Computed values

Compound & Space group & Theory & Density of states within about 0.4 eV of the Fermi level [states/eV per atom] & Spin polarisation near the Fermi level [%] & Highest zone-centre vibration of the computed cell [cm⁻¹] & Largest spin moment on one atom [μB] & Energy of mixing from TiCo3Al2 and ZrCo3Al2 in the P4/mmm structure [meV/atom] \\
\hline
ZrTiCo6Al4 & I4/mmm & r²SCAN & 0.447 & 43.45 & 375.3 & 0.862 & 4.976 \\